| Crystal | Case | Method | Work function Φ [eV] | lab value |
|---|---|---|---|---|
| orthorhombic chromium monoboride | (100) slab, 4.3 Å film | PBEsol | 4.60 | CrB (Cmcm): work function 3 eV (thermionic emission) |